PBE gives AlZr2N MAX phase a DOS within ~0.2 eV of EF of 0.380 states/eV per atom.
PW91 predicts that a (001)-oriented FeSi-type OsSi surface (space group P2_13, no. 198) (9.5 Å thick film) has a work function Φ of 4.89 eV.